Computed values

crystal, symmetry, theory, result
Cu5Ga2S7, C2, r²SCAN, states at the Fermi level per eV per atom of its element (Cu 3d) 0.71; states at the Fermi level per eV per atom of its element (Ga 4s) 0.011; states at the Fermi level per eV per atom of its element (Ga 4p) 0.047; states at the Fermi level per eV per atom of its element (S 3p) 0.61
tetragonal Sr₄Ru₃O₁₀, "I4/mmm, #139", r²SCAN, states at the Fermi level per eV per atom of its element (Sr 4d) 0.022; states at the Fermi level per eV per atom of its element (Ru 4d) 0.66; states at the Fermi level per eV per atom of its element (O 2p) 0.080
tetragonal WRhPdPt, "P4mm, #99", r²SCAN, states at the Fermi level per eV per atom of its element (W 5d) 0.70; states at the Fermi level per eV per atom of its element (Rh 4d) 0.72; states at the Fermi level per eV per atom of its element (Pd 4d) 0.60; states at the Fermi level per eV per atom of its element (Pt 5d) 0.47
tetragonal Sr₂Pd₃CuAl₄, "P-4m2, #115", r²SCAN, states at the Fermi level per eV per atom of its element (Sr 4d) 0.55; states at the Fermi level per eV per atom of its element (Pd 4d) 0.21; states at the Fermi level per eV per atom of its element (Cu 3d) 0.10; states at the Fermi level per eV per atom of its element (Al 3p) 0.64